* RbTl$_2$MoF$_6$ (No. 14): r2SCAN+U mean electron effective mass 0.57 electron masses
* CsSrAlSe3 (Cmcm): r2SCAN+rVV10 mean electron effective mass 0.38 electron masses